DFT results

SevenNet-l3i5 (machine-learned potential) run on Zr7NbN8 [#12] finished: E_f = -1.62 eV/atom